Simulation summary

compound & case & functional & remark & net Ni growth per cycle (200 °C) [atoms/nm²] \\
\hline
three-pulse ALD cycle of NiCp2 then O$_{2}$ then H$_{2}$ depositing Ni thermally on Ni(111) & doses: 10 Pa for 2 s then 100 Pa for 10 s then 100 Pa for 10 s, with 5 s purges & a mean-field microkinetic model on rev-vdW-DF2 (worse than guessing on published processes) & this model missed its lab check; may miss an oxide, with no Hubbard U; the model has no sink for the precursor's carbon, so any that stays limits growth; self-limited growth, with solid C favoured & 0.86 \\